| Compound | System | Theory | Remark | Result |
|---|---|---|---|---|
| a-SiO2 with OH (reconstructed) + 0.7 HCl nm⁻² | recoil ejection of H from the surface, kick along the outward normal to the H atom and not to its ligands, which has 1 H-Cl bond to the surface or its ligands and lies 0.71 Å below the highest atom, 1.45 nm² cell at 0 K | r2SCAN+rVV10 on r2SCAN geometries | not checked against measurements; a learned potential made the glass | energy to remove a neutral H atom to infinity without relaxation 4.74 eV |
| rearranged form of amorphous HfO2 with F, then modified (added HF: 1.7 per nm²) | recoil ejection of H2O from the surface, surface-normal impulse toward the vacuum on all of H2O, linked to the slab by 1 O–Hf bond, its O located 0.58 Å below the uppermost atom, 1.19 nm² cell at 0 K | r2SCAN | not checked against measurements; a learned potential made the glass | ΔE for removal of neutral H2O to infinity (all atoms frozen) 1.79 eV |
| H-terminated Si(110) (initially one H per surface Si) with 2.4 H atoms per nm² replaced by F | recoil ejection of F from the surface, outward normal impulse on an outermost fluorine atom bound to 1 surface silicon atom, 1.25 nm² simulation cell at 0 K | r2SCAN+rVV10 on r2SCAN geometries | the same calculation in r2SCAN missed its lab check on differences between elements' cohesive energies | energy to remove a neutral F atom to infinity without relaxation 5.84 eV |
| initially clean α-Al2O3(0001) after substitution of O by 2 F (5.1 nm⁻²) | recoil ejection of AlF from the surface, outward-normal kick to the whole AlF group incl. shared ligands, 2 Al-O, 2 Al-F and 1 F-Al bonds to the surface, Al 1.70 Å below the highest atom, 1.37 nm² cell, 0 K | HSE06 on r2SCAN geometries | not checked against measurements | ΔE for removal of neutral AlF to infinity (all atoms frozen) 12.48 eV |